Computed values

1. Ba2Fe2O5 (P4/mmm): r²SCAN-L (remark: not the ground state) net moment 0.9 μB/atom
2. NpCl4 (I41/amd): sX-LDA net moment 0.6 μB/atom
3. Th3P4-type Sm3S4: DFT (PBEsol) net moment 2.3 μB/atom
4. Fe6Al2GaB6 (C2/m): SOGGA net moment 0.5 μB/atom
5. CrPdP (P-62m), 120° spin structure: rVV10 net moment 0.0 μB/atom
6. Co6NiSn2Si2 (P3m1): HSE06 hybrid DFT net moment 0.8 μB/atom
7. CoPt2Cu2Al (Fmm2), at 3 GPa: EV93 net moment 0.2 μB/atom
8. CrPt9Cu2 (P4/mmm): DFT (PBEsol) net moment 0.2 μB/atom
9. MnRu2In3 (P4/mmm), with the lattice vectors of MnCo2In3: MS1 net moment 0.5 μB/atom
10. SmLa2O4Cl (P4/mmm): DFT (PBEsol) net moment 0.6 μB/atom
11. AgNi2IO6 (R3), -1% biaxial strain in the (0001) plane: HSE06 hybrid DFT (remark: not the ground state) net moment 0.4 μB/atom
12. CoPt6Fe5 (Cmmm), at 5 GPa: DFT (PBEsol) net moment 1.5 μB/atom